DFT results

Calculations on Zr₈ON₂ in C2/m, no. 12 with r2SCAN yield a magnetic moment of 0.00 μB per atom.
With HSE06+D3, we obtain for CdAlSbTe in Pmn21 a magnetic moment of 0.00 μB per atom.